r2SCAN + SOC predicts that chalcopyrite GaAgSe2 (remark: The undoped crystal's own electrons and holes change the coefficient by 10 μV/K or more up to 10¹⁸ per cm³ at 900 K, and the second set's often at heavier doping and lower temperature too. Those values hang on the gap, and on giving electrons and holes the same relaxation time. r2SCAN usually makes a gap too narrow. HSE06 gives these bands a gap of 1.41 eV) has an intrinsic carrier conc. (T = 600 K) of 3.8e+15 cm⁻³ and an intrinsic carrier conc. (T = 900 K) of 1.4e+17 cm⁻³. r2SCAN + SOC predicts that InSbSe (Pm) (remark: The undoped crystal's own electrons and holes change the coefficient by 10 μV/K or more up to 10¹⁸ per cm³ at 900 K, and the second set's often at heavier doping and lower temperature too. Those values hang on the gap, and on giving electrons and holes the same relaxation time. r2SCAN usually makes a gap too narrow. HSE06 gives these bands a gap of 1.30 eV) has an intrinsic carrier conc. (T = 600 K) of 1.7e+15 cm⁻³ and an intrinsic carrier conc. (T = 900 K) of 9.5e+16 cm⁻³. r2SCAN + SOC predicts that Al8Mo3 (C2/m, No. 12) (remark: The undoped crystal's own electrons and holes change the coefficient by 10 μV/K or more up to 10²⁰ per cm³ at 300 K, up to 10²¹ at 600 K and up to 10²¹ at 900 K, and the second set's often at heavier doping and lower temperature too. Those values, of which some even have their sign reversed, hang on the overlap, and on giving electrons and holes the same relaxation time. HSE06 gives these bands a gap of 0.18 eV) has an intrinsic carrier conc. (T = 300 K) of 4.8e+19 cm⁻³, an intrinsic carrier conc. (T = 600 K) of 1e+20 cm⁻³ and an intrinsic carrier conc. (T = 900 K) of 1.9e+20 cm⁻³. r2SCAN + SOC predicts that ScBi3Se6 (P2_1/m, No. 11) (remark: The undoped crystal's own electrons and holes change the coefficient by 10 μV/K or more up to 10¹⁹ per cm³ at 600 K and up to 10²⁰ at 900 K, and the second set's often at heavier doping and lower temperature too. Those values, of which some even have their sign reversed, hang on the gap, and on giving electrons and holes the same relaxation time. r2SCAN usually makes a gap too narrow. HSE06 gives these bands a gap of 0.56 eV) has an intrinsic carrier conc. (T = 300 K) of 1.7e+16 cm⁻³, an intrinsic carrier conc. (T = 600 K) of 2.1e+18 cm⁻³ and an intrinsic carrier conc. (T = 900 K) of 1.4e+19 cm⁻³. r2SCAN + SOC gives HgCu2GeSeS3 (Cm, No. 8) (remark: The undoped crystal's own electrons and holes change the coefficient by 10 μV/K or more up to 10¹⁸ per cm³ at 300 K, up to 10¹⁹ at 600 K and up to 10²⁰ at 900 K, and the second set's often at heavier doping and lower temperature too. Those values, of which some even have their sign reversed, hang on the gap, and on giving electrons and holes the same relaxation time. r2SCAN usually makes a gap too narrow. HSE06 gives these bands a gap of 0.95 eV) an intrinsic carrier conc. (T = 300 K) of 6.6e+16 cm⁻³, an intrinsic carrier conc. (T = 600 K) of 2e+18 cm⁻³ and an intrinsic carrier conc. (T = 900 K) of 8.8e+18 cm⁻³. r2SCAN + SOC predicts that Hg3MgTe4 (I-42m, No. 121) (remark: The undoped crystal's own electrons and holes change the coefficient by 10 μV/K or more up to 10¹⁸ per cm³ at 300 K, up to 10¹⁹ at 600 K and up to 10¹⁹ at 900 K, and the second set's often at heavier doping and lower temperature too. Those values, of which some even have their sign reversed, hang on the gap, and on giving electrons and holes the same relaxation time. r2SCAN usually makes a gap too narrow. HSE06 gives these bands a gap of 0.54 eV) has an intrinsic carrier conc. (T = 300 K) of 3.4e+16 cm⁻³, an intrinsic carrier conc. (T = 600 K) of 7.1e+17 cm⁻³ and an intrinsic carrier conc. (T = 900 K) of 2.8e+18 cm⁻³. HSE06 + SOC predicts that hexagonal antiperovskite Ba3SbN has an intrinsic carrier conc. (T = 900 K) of 1.4e+16 cm⁻³. HSE06 + SOC predicts that MoW3Se6S2 (P3m1, No. 156) has an intrinsic carrier conc. (T = 600 K) of 2.6e+16 cm⁻³ and an intrinsic carrier conc. (T = 900 K) of 5.6e+17 cm⁻³. HSE06 + SOC predicts that GeSe (R-3m, No. 166) has an intrinsic carrier conc. (T = 300 K) of 7.3e+17 cm⁻³, an intrinsic carrier conc. (T = 600 K) of 1.1e+19 cm⁻³ and an intrinsic carrier conc. (T = 900 K) of 3.2e+19 cm⁻³. HSE06 + SOC gives majindeite (Mo3Mg2O8) an intrinsic carrier conc. (T = 900 K) of 1.8e+16 cm⁻³. HSE06 + SOC gives AuScGe (P6_3mc, No. 186) an intrinsic carrier conc. (T = 300 K) of 1.6e+20 cm⁻³, an intrinsic carrier conc. (T = 600 K) of 2.1e+20 cm⁻³ and an intrinsic carrier conc. (T = 900 K) of 2.8e+20 cm⁻³. r2SCAN + SOC predicts that Al4SbAs3 (P-43m, No. 215) (remark: The undoped crystal's own electrons and holes change the coefficient by 10 μV/K or more up to 10¹⁸ per cm³ at 900 K, and the second set's often at heavier doping and lower temperature too. Those values hang on the gap, and on giving electrons and holes the same relaxation time. r2SCAN usually makes a gap too narrow. HSE06 gives these bands a gap of 1.21 eV) has an intrinsic carrier conc. (T = 600 K) of 2e+15 cm⁻³ and an intrinsic carrier conc. (T = 900 K) of 9.1e+16 cm⁻³.